Calculated properties

Crystal  Space group  Theory  Calculated widest band gap in the vicinity of the Fermi level [eV]  Calculated ε(lowest unoccupied) − ε(highest occupied) [eV]
Y6MoO12  R-3  r²SCAN+D3(BJ)  2.619  2.619